Q: What does r2SCAN on HSE06 geometries give for a Zn-on-Ga antisite in InGaZnO4 (P2/m) (Ga and Zn ordered in rows, charge +1, spin 1, about Cs symmetry, nucleus: In with 6 O at 2.15 to 2.23 Å, 4.66 Å from the atom with the most spin) (remark: a mean over unlike nuclei or directions; the isotropic part lacks core polarization)?
A: The A_iso(¹¹⁵In) is -34.7 MHz and the ¹¹⁵In anisotropic HF coupling A_aniso (A∥ = A_iso + 2A_aniso) is 0.45 MHz.